DFT results

crystal & space group & functional & result \\
\hline
Cu3Ga2(SeO3)6 & P21/c & r²SCAN+U & occupation n_4p per Se atom 2.1; centre of gravity of the occupied Se 4p states with respect to the top of the valence band -4.91 eV; occupation n_2p per O atom 4.9; centre of gravity of the occupied O 2p states with respect to the top of the valence band -2.98 eV \\
Y4Ta2Al3C3 & C2/c & DFT (r2SCAN) & occupation n_2p per C atom 3.3; E$_F$-referenced center of mass of the occupied C 2p partial DOS -2.98 eV \\
monoclinic Ba$_2$P$_7$I & P2$_1$/m & r²SCAN+rVV10 & occupation n_5p per Ba atom 6.0; centre of gravity of the occupied Ba 5p states with respect to the top of the valence band -13.05 eV; occupation n_3p per P atom 3.6; occupation n_5p per I atom 5.7; centre of gravity of the occupied I 5p states with respect to the top of the valence band -2.78 eV \\
LiAlP2Se6 & C2 & r²SCAN+rVV10 & occupation n_3p per Al atom 1.8; occupation n_3p per P atom 3.0; occupation n_4p per Se atom 4.4; centre of gravity of the occupied Se 4p states with respect to the top of the valence band -2.25 eV \\
WTe3SeBr & P-1 & r²SCAN+rVV10 & occupation n_5d per W atom 5.1; centre of gravity of the occupied W 5d states with respect to the top of the valence band -2.65 eV; occupation n_5s per Te atom 1.9; centre of gravity of the occupied Te 5s states with respect to the top of the valence band -11.19 eV; occupation n_5p per Te atom 3.9; centre of gravity of the occupied Te 5p states with respect to the top of the valence band -3.17 eV \\
tetragonal Tb-Rh-In compound TbRhIn$_5$ & P4/mmm & DFT (r2SCAN) & occupation n_5p per In atom 1.9; E$_F$-referenced center of mass of the occupied In 5p partial DOS -3.39 eV \\
rhombohedral Ca-Pd compound Ca$_3$Pd$_4$ & R-3 & DFT (r2SCAN) & occupation n_4d per Pd atom 9.7; E$_F$-referenced center of mass of the occupied Pd 4d partial DOS -2.51 eV \\
tetragonal Ni-Pd-Al compound Ni$_{15}$PdAl$_4$ & P4/mmm & DFT (r2SCAN) & occupation n_3d per Ni atom 8.8; E$_F$-referenced center of mass of the occupied Ni 3d partial DOS -2.07 eV; occupation n_4d per Pd atom 9.3; E$_F$-referenced center of mass of the occupied Pd 4d partial DOS -3.66 eV; occupation n_3p per Al atom 2.4; E$_F$-referenced center of mass of the occupied Al 3p partial DOS -4.36 eV \\